First-principles data

wurtzite GaN (space group P63mc), point defect Ag_{i}, charge +2, spin 1/2, about Cs symmetry, nucleus: Ga with 4 N at 1.85 to 2.11 Å, 1 Ag at 2.35 Å and 3 Ga at 2.58 to 2.67 Å, part of the defect, 3.54 Å from the atom with the most spin / DD-PBE0 on HSE06 geometries / ⁶⁹Ga nuclear quadrupole coupling eQV_zz/h: -40.8 MHz / integrated spin magnetization in the atom's Voronoi volume: 0.001 electrons